Computed values

A C atom (bonded to 3 H and Al; one of 2 alike) of intact adsorbed AlMe2Cl on TiN(111), with a full layer of O in the places of the next N, and H on one O in three (coverage 1.08 per nm²) was studied in r2SCAN ΔSCF on r2SCAN+rVV10 geometries (remark: not checked against measurements; an idealized termination), where its initial-state part of the C 1s shift (relative to C bonded to 3 H and Al in gaseous AlMe2Cl, after adding the adsorbate-free surface's work function) equals -1.23 eV.